With DFT-LDA, we obtain for tetragonal GeS2 (I-42d) (-1.5% biaxial strain in the (110) plane, other dimensions held) an electron effective mass m* of 0.58 mₑ.
Calculations on SnCdO3 (R32) (+0.8% biaxial strain in the (11-20) plane) with GGA-PBEsol yield an electron effective mass m* of 0.15 mₑ.
Calculations on SiC (P3m1) (+2% uniaxial strain along [0001]) with r2SCAN meta-GGA yield an electron effective mass m* of 0.35 mₑ. When unstrained SiC (α, wurtzite, P63mc) is measured, the electron mass is 0.6 m_e.
Calculations on Al2Ga3N5 (R3m) with DFT-LDA yield an electron effective mass m* of 0.24 mₑ.
Calculations on MoZrLi2O6 (R3) (+4.5% shear strain between [11-20] and [0001]) with GGA-PBE (remark: doubtful) yield an electron effective mass m* of 1.79 mₑ.
With DFT-LDA, we obtain for AlLiF4 (R-3m) an electron effective mass m* of 0.57 mₑ.
With r2SCAN+D3(BJ), we obtain for β-MoHg2O4 (+2.4% uniaxial strain along [001]) (remark: doubtful) an electron effective mass m* of 1.27 mₑ.
Calculations on Al2AsSb (P-4m2) with GGA-PBEsol yield an electron effective mass m* of 0.10 mₑ.
With GGA-PBE, we obtain for SnGeO4 (C2/m) an electron effective mass m* of 0.42 mₑ.
Calculations on AlGa2As3 (P3m1) with r2SCAN meta-GGA yield an electron effective mass m* of 0.08 mₑ.
Calculations on KScH2F2 (R3m) with vdW-DF-cx yield an electron effective mass m* of 7.09 mₑ.
With GGA-PBEsol, we obtain for AlC2N (P222_1) an electron effective mass m* of 0.55 mₑ.
With GGA-PBEsol, we obtain for PbSi3C4 (P3m1) an electron effective mass m* of 0.34 mₑ.
Calculations on orthorhombic ScLaO3 (Pnma) with GGA-PBE yield an electron effective mass m* of 1.33 mₑ.
With GGA-PBEsol, we obtain for WMoO6 (Cmm2) (remark: doubtful) an electron effective mass m* of 0.40 mₑ.
With r2SCAN meta-GGA, we obtain for YNbO4 (P21) (+2.25% uniaxial strain along [001]) an electron effective mass m* of 1.89 mₑ.
Calculations on GeSiO4 (Cmmm) (on the lattice of SnSiO4) with PBEsol+U yield an electron effective mass m* of 0.17 mₑ.
With revPBE, we obtain for SnTiCa2O6 (P4mm) (remark: doubtful) an electron effective mass m* of 0.71 mₑ.
Calculations on Ga4SeS3 (P3m1) (+3.6% biaxial strain in the (0001) plane) with PBE+D3(BJ) yield an electron effective mass m* of 0.13 mₑ.
With GGA-PBE, we obtain for Ca2SbTaO6 (I4/m) an electron effective mass m* of 0.57 mₑ.
With GGA-PBE, we obtain for wurtzite AlN (+1% uniaxial strain along [0001], other dimensions held) an electron effective mass m* of 0.30 mₑ.
Calculations on As3N5 (Imm2) (+2.4% biaxial strain in the (100) plane, other dimensions held) with GGA-PBEsol yield an electron effective mass m* of 0.25 mₑ.
With GGA-PBE, we obtain for ZnCdGe2O6 (R3) an electron effective mass m* of 0.19 mₑ.
Calculations on Ag2CaGeO4 (I-42m) with r2SCAN meta-GGA yield an electron effective mass m* of 0.30 mₑ.
With GGA-PBEsol, we obtain for La2ScAlO6 (P4/mmm) an electron effective mass m* of 0.58 mₑ.
With GGA-PBEsol, we obtain for Ge2Bi2S5 (Cm) an electron effective mass m* of 0.20 mₑ.
Calculations on NaBiHf2O6 (P4mm) with GGA-PBE yield an electron effective mass m* of 0.97 mₑ.
With GGA-PBE, we obtain for alpha-LiAlO2 (R-3m) (+0.75% biaxial strain in the (0001) plane) an electron effective mass m* of 0.51 mₑ.
With GLLB-SC, we obtain for ilmenite SnZnO3 (+3% biaxial strain in the (0001) plane) an electron effective mass m* of 0.23 mₑ.
With GGA-PBEsol, we obtain for Zn2HgMgTe4 (P-4m2) (-2.25% uniaxial strain along [100]) an electron effective mass m* of 0.06 mₑ.
Calculations on SnSiO4 (Fmmm) (on the lattice of GeSiO4) with GGA-PBE yield an electron effective mass m* of 0.75 mₑ.
Calculations on YGaLuN3 (Imm2) (at 3 GPa) with GGA-PBE yield an electron effective mass m* of 0.34 mₑ.